At the rev-vdW-DF2 level, AlH(CH3)2Cl adsorbate on Al/Cu-terminated θ-phase CuAl2(101) (remark: a bond is so stretched that an adsorbate may be little more than its pieces) shows an Al–Cl bond distance in the adsorbate of 2.45 Å.